{"compound": "WNiAl2", "space_group": "Fm-3m, cubic", "system": "in the unit cell of NbNiAl2", "method": "DFT-LDA", "density of states N(E) averaged over approximately EF ± 0.2 eV [states/eV per atom]": 0.822, "Fermi-surface average of vF [10⁵ m/s]": 3.677, "largest on-site spin moment [μ_B]": 0.000}
{"compound": "PdIrSi", "space_group": "Amm2, orthorhombic", "system": "in the unit cell of PdNiSi", "method": "r2SCAN+rVV10", "density of states N(E) averaged over approximately EF ± 0.2 eV [states/eV per atom]": 0.478}